Simulation summary

As3 Ga5 P1 Sb1 (Cm), (010) slab, 8.1 Å film; HISS+SOC (remark: doubtful: it includes the strain energy of another functional's geometry); surface formation energy: 0.71 J m⁻²
CoCu5Al4 (C2/m); HSE06; electronic density of states near the Fermi level (within about 0.2 eV): 0.220 states/eV per atom; spin polarisation in the vicinity of the Fermi level: -5.09 %; highest spin magnetic moment among all atomic sites: 1.893 Bohr magnetons
potassium bisulfide (Cmcm), (100) slab, 7.0 Å film; r2SCAN; CBM depth below vacuum: 0.97 eV
RbSnCl3 (Amm2), (010) surface, 11.4 Å film; PBEsol+D3 (remark: doubtful: it includes the strain energy of another functional's geometry); surface formation energy: 0.12 J m⁻²
Ag2 Au3 Pt2 (C2/m), (100) slab, 9.5 Å film; HSE06; workfunction: 5.25 eV
In1 Ni1 Pd1 Zn1 (F-43m), (110) slab, 4.3 Å film; HSE06; workfunction: 4.35 eV
Al4 Fe3 (C2/m); PBEsol+DMFT; highest long-lived on-site d-electron moment in the paramagnetic (PM) phase: 1.456 Bohr magnetons; instantaneous d-shell moment (maximum over sites): 2.100 Bohr magnetons
C1 S3 Y4 (I4/mmm); LDA; electronic density of states near the Fermi level (within about 0.2 eV): 0.303 states/eV per atom
Mo1 S2 Se2 Ta1 (P2/m); PET-MAD-S 1.6 (machine-learned potential) (remark: doubtful: it includes the strain energy of another functional's geometry); formation energy: -0.97 eV per atom
Ge1 O4 Ti1 (I-4m2), (100) slab, 5.6 Å film; PBEsol; CBM depth below vacuum: 4.46 eV
Ca4 Ga3 Mg1 (P4/mmm); TM; electronic density of states near the Fermi level (within about 0.4 eV): 0.480 states/eV per atom
Br1 Cs1 O4 (I41/amd); HSE12s; theoretical E_gap: 6.26 eV